First-principles data

Within r2SCAN-D4//PBE0-D3(BJ), gaseous MoHCl3(thf)2 (thf: tetrahydrofuran) is found to have a broken-symmetry (BS) singlet energy referenced to the triplet of 50.0 kJ/mol.

Ta- and N-doped o-ZrO2 (Pca2₁), Ta on 12.5% of cation sites and N on 6.25% of anion sites (stress-free, one quasi-random Zr28Ta4O60N4 cell, single domain, axis 1 the long one and 3 along the polarization as counted from fluorite) was studied in LDA (remark: not checked against measurements), where its stiffness coefficient C44 equals 87 GPa, its stiffness coefficient C55 equals 94 GPa and its stiffness coefficient C66 equals 131 GPa.